Computed values

Q: What does ωB97X-D3(BJ) give for the product complex of the gas-phase abstraction Ru(PhEt)(chd) + F → Ru(cyclo[CH2CHCHCHCHCH])(PhEt) + HF (doublet; PhEt: ethylbenzene, chd: 1,3-cyclohexadiene)?
A: The d(C–H) for the bond broken by the reaction is 2.23 Å, the Mayer bond order of the C–H bond broken in the reaction is 0.05, the distance between the F and H atoms that become bonded in the reaction is 0.94 Å and the Mayer bond order of the F–H bond formed in the reaction is 0.89.

Q: What does ωB97X-D3(BJ) give for the transition state for the gas-phase abstraction reaction SiH(CH3)3 + NH2 → SiH(CH2)(CH3)2 + NH3 (on the doublet potential energy surface)?
A: The d(C–H) of the breaking bond is 1.30 Å, the MBO(C–H) for the breaking bond is 0.56, the d(N–H) of the forming bond is 1.30 Å and the MBO of the forming N–H bond is 0.51.

Task: estimate the ωB97X-D3(BJ) result for the transition state of the gas-phase abstraction Ru(CH2CHCH2)2(cod) + CH3 → Ru(cyclo[CH2CH2CHCHCH2CHCHCH])(CH2CHCH2)2 + CH4 (doublet path; cod: 1,5-cyclooctadiene).
Answer: d(C–H) of the breaking bond 1.28 Å, MBO(C–H) for the breaking bond 0.56, d(C–H) of the forming bond 1.44 Å and MBO of the forming C–H bond 0.48

Task: estimate the ωB97X-D3(BJ) result for the transition state of the gas-phase abstraction Rh(Me-amd)(CO)2 + NH2 → Rh(CH3NC(CH3)NCH2)(CO)2 + NH3 (doublet path; Me-amd: N,N'-dimethylacetamidinate).
Answer: d(C–H) of the breaking bond 1.21 Å, MBO(C–H) for the breaking bond 0.70, d(N–H) of the forming bond 1.62 Å and MBO of the forming N–H bond 0.20